{"formula": "gas-phase reaction ZrCpCl3 → ZrCpCl2 + Cl", "xc": "a collision-limit estimate on CCSD(T)//PBE0-D3(BJ)", "remark": "not checked against measurements", "upper-limit estimate of log10(k_∞ / s⁻¹) at T = 200 °C": -32.0, "upper-limit estimate of log10(k_∞ / s⁻¹) at T = 300 °C": -23.3, "upper-limit estimate of log10(k_∞ / s⁻¹) at T = 400 °C": -17.2}
{"formula": "Y₂Al", "sg": "Pnma", "case": "r2SCAN cell and atomic positions, with c > a > b", "xc": "LAK", "ballistic conductance per unit area across the (001) plane [×10¹⁵ S/m²]": 0.308, "ballistic conductance per unit area across the (100) plane [×10¹⁵ S/m²]": 0.313, "ballistic conductance per unit area across the (010) plane [×10¹⁵ S/m²]": 0.238, "ballistic conductance per unit area across the (110) plane [×10¹⁵ S/m²]": 0.280, "ballistic conductance per unit area across the (101) plane [×10¹⁵ S/m²]": 0.297, "ballistic conductance per unit area across the (011) plane [×10¹⁵ S/m²]": 0.266}
{"formula": "Hf₀.₅Zr₀.₅O₂:Gd (Pca2₁, 6.25% cation-site substitution, 1.56% of O sites vacant for charge balance)", "case": "(111) film, -1% epitaxial strain, one Hf₁₅Zr₁₅Gd₂O₆₃ SQS supercell", "xc": "DFT (LDA)", "remark": "not checked against measurements", "⟨ε^S⟩, static relative permittivity": 22.5, "static dielectric constant perpendicular to the film plane at constant strain": 22.8, "direction-averaged optical permittivity": 5.27, "static relative permittivity ε_r along the long axis a at constant strain": 19.6, "static dielectric constant along b at fixed strain": 23.9, "clamped static relative permittivity along the polar axis c": 24.1}
{"formula": "TaN", "sg": "P-6m2", "case": "Cᵢ defect, another low site, C takes a site of N and pushes that atom out, C next to 1 N, host N displaced off the lattice sites, 0.61 Å from the nearest ideal N site", "xc": "DFT-r2SCAN", "remark": "not checked against measurements", "relative energy (above r2SCAN's most stable site, which has C next to 1 N, host N displaced off the lattice sites; without zero-point energy) [eV]": 0.06}
{"formula": "Rh_4 cluster on the clean RuO₂(110) surface", "case": "best structure from the search, no reaction with the substrate", "xc": "DFT-PBEsol", "remark": "the same calculation in r2SCAN+rVV10 missed its lab check; the slab's magnetism may be an artefact; its magnetic state differs between methods", "E/atom above the bulk metal [eV]": 1.58, "per-atom atomization energy of the supported cluster, to free atoms and the bare surface [eV]": 5.09, "fragmentation energy into adsorbed clusters of 2 and 2 atoms [eV]": 2.13}
{"formula": "process BeF₂(g) + e⁻ → BeF(g) + F⁺(g) + 2e⁻", "xc": "CCSD(T)//ωB97X-D3(BJ)", "remark": "not checked against measurements", "0 K thermochemical threshold energy [eV]": 24.59}
{"formula": "surface vacancy V_Al on Al-terminated Al₃Ta(101) (D0_22 structure)", "case": "unreconstructed surface, lowest-energy termination", "xc": "PBEsol + transition-state theory with r2SCAN vibrations", "remark": "the same calculation in r2SCAN missed its lab check on pure metals' adatoms; this ideal face wouldn't be stable in equilibrium", "log10[D_d (cm²/s)] along [010] at T = 300 °C": -9.3, "log10 surface mass diffusivity δD [cm³/s], stoichiometric crystal, [010] direction, 100 °C": -26.5, "log10 surface mass diffusivity δD [cm³/s], stoichiometric crystal, [010] direction, 300 °C": -21.1, "log10 surface mass diffusivity δD [cm³/s], stoichiometric crystal, [010] direction, 400 °C": -19.6}
{"formula": "SnBr₃⁺ formation from gas-phase SnClBr₃ (e⁻ + SnClBr₃ → SnBr₃⁺ + Cl + 2e⁻)", "xc": "B2GP-PLYP-D3(BJ)//ωB97X-D3(BJ)", "remark": "not checked against measurements", "0 K thermochemical threshold energy [eV]": 11.64}
{"formula": "gas-phase oxidative addition Ru(Me-amd)2(CO) + H2O → RuH(Me-amd)2(OH)(CO)", "case": "Me-amd: N,N'-dimethylacetamidinate", "xc": "ωB97M-V//ωB97X-D3(BJ)", "Eckart-barrier tunneling enhancement factor at the highest saddle point at 100 °C": 1.2, "Eckart-barrier tunneling enhancement factor at the highest saddle point at 200 °C": 1.1, "Eckart-barrier tunneling enhancement factor at the highest saddle point at 300 °C": 1.1, "Eckart-barrier tunneling enhancement factor at the highest saddle point at 400 °C": 1.1}
{"formula": "α-cristobalite SiO2(101) with 4.9 NH2 per nm²", "case": "gain peak (mostly the C-H stretch of CH2 bonded to C and N) in the infrared difference spectrum (after less before, reacting groups only, field normal to the surface, 20 cm-1 line width) of the step N-H* + Hf(NEtMe)4 → N-Hf(NEtMe)3* + HNEtMe, 1.6 nm² cell", "xc": "r2SCAN+rVV10", "remark": "such values missed their lab check in r2SCAN+rVV10; one of several forms of this termination; the product may have lower forms", "harmonic wavenumber [cm-1]": 2974}
{"formula": "Si₃H₈* dissociation to SiH₃SiHSiH₃* + H* on Si-terminated IrSi(011) (cell axes ordered b < a < c)", "xc": "r2SCAN+rVV10//rev-vdW-DF2", "remark": "the same calculation in rev-vdW-DF2 missed its lab check; it probably has a faster way to split; no saddle was found on the path; the top lies below the separated reactants or products", "ΔE_max of the proposed path vs. adsorbed reactant [eV]": -0.02, "maximum energy along the proposed reaction path, relative to the gas-phase reactant [eV]": -0.71}
{"formula": "Ge (Fd-3m) doped with 0.463 at.% substitutional P (2.0×10²⁰ cm⁻³)", "case": "neutral dopants on a regular lattice, r2SCAN cell of the dopant-free crystal, SOC off, L valley used for the CBM", "xc": "TASK on r2SCAN geometries", "remark": "the same calculation in HSE06 missed its lab check; the band edge that is followed isn't the host's outermost in this method", "computed host band gap change from the same number of free electrons alone (jellium countercharge, no dopant atoms) [eV]": -0.004}